Calculations on Ru8Si3Ge (Pm) with PET-OMat-S (machine-learned potential) yield an E_f of -0.30 eV per atom.
With PBEsol, we obtain for a (010) film of RuPdO4 (about 10 Å thick ({110} on the underlying tetragonal axes), with C for the outermost O) a mean distance to the closest neighbouring atom of 1.928 Å, a vertical distance between the top and bottom atoms of 8.702 Å and a dNN between a substituted site and the rest of the film of 1.834 Å.
With r²SCAN, we obtain for Zr3Ga3Al (C2/m) a closest atom–atom distance of 2.481 Å.
Calculations on the neutral La self-interstitial (La_i) in LaPd4Zn (Cmmm) (36-atom cell) with optPBE-vdW yield a D(E) averaged from about 0.4 eV below to about 0.4 eV above EF of 0.391 states/eV per atom.
Calculations on ZnAl2O4 (Cmcm) with PBEsol yield a conduction-band effective mass of 0.33 m₀.
With HSE12, we obtain for B substituting for C in Ni3AuC (Pm-3m) (1 in 7) a total magnetic moment per cell of 18.17 μ_B and a largest single-site spin moment (m_max) of 0.893 μ_B.
With PBEsol, we obtain for a neutral O monovacancy (V_O) (next to 1 Al and 1 Ti) in Sr3Ti2AlO9 (P-3m1) (45-atom cell, from the pure elements) a formation energy E_f of 0.15 eV.
With vdW-DF3-opt2, we obtain for a neutral Y vacancy (next to 1 Ga, 3 Se and 2 Te) in Y4GaTeSe2 (P2/m) (32-atom cell, from the pure elements) (remark: doubtful: it includes the strain energy of another functional's geometry) a formation energy E_f of 1.98 eV.